Simulation summary

With PBEsol ΔSCF on r2SCAN+rVV10 geometries, we obtain for a surface Hf atom (bonded to 6 O, and to N of the adsorbate; 1.3 Å below the adsorbate-free surface's top heavy atom) beside intact adsorbed NMe3 on clean monoclinic HfO₂(-111) surface (coverage 0.76 per nm²) (remark: its lab check passed, but had no case like this; less sure for a transition metal in a compound) a core-level Hf 4f7/2 binding-energy shift (relative to the substrate's own line) of 0.05 eV.